With PBEsol, we obtain for a Ti_V center in cadmium indium vanadium arsenide Cd2InVAs4 (I-4) (1 in 4) an a of 5.986 Å, a unit-cell parameter c of 11.62 Å, an average distance from the impurity site to the 4 nearest atoms of 2.437 Å and an atomic volume change ΔΩ/Ω0 of 0.851 %.